First-principles data

Within MACE-MPA-0 (machine-learned potential), the (11-20) surface of CuPt-ordered GaAlAs2 (R3m) (8.0 Å film) is found to have a surface formation energy of 0.61 J/m2. The (001) facet of Zr3VO8 (Immm) (t_film = 6.8 Å) was studied in PET-OMat-S (machine-learned potential), where its surface formation energy equals 0.51 J/m2. Within MACE-MPA-0 (machine-learned potential), the (100) facet of Sc2In2AlN5 (C2/m) (t_film = 18.3 Å) is found to have a surface formation energy of 1.73 J/m2. Within PBE, the (11-20) surface of FePd (R-3m) (5.4 Å film) is found to have a surface formation energy of 1.64 J/m2. The (001) facet of B19 MoIr (t_film = 9.7 Å) was studied in PET-MAD-S 1.6 (machine-learned potential), where its surface formation energy equals 2.69 J/m2. The (001) facet of InAs (Pa-3) (t_film = 7.5 Å) was studied in r2SCAN (remark: doubtful: the cells may differ in a second way, such as a distortion that only some of them made, so their differences needn't come from the stated change), where its surface formation energy equals 0.29 J/m2. Experiment gives InAs (F-43m) a surface energy of 0.43 J/m² (single crystal, (110) face, indentation). The (100) facet of Co2NiSi6 (I4/mmm) (t_film = 5.6 Å) was studied in PBEsol, where its surface formation energy equals 1.91 J/m2. Within SevenNet-l3i5 (machine-learned potential), the (110) facet of rock-salt AlN (t_film = 5.7 Å) is found to have a surface formation energy of 2.91 J/m2.